Computed values

* Te-I, interstitial Si atom: hybrid DFT (HSE06) (remark: this charge state isn't settled) nearest-neighbor Si-Te distance (charge state +4) 2.49 angstrom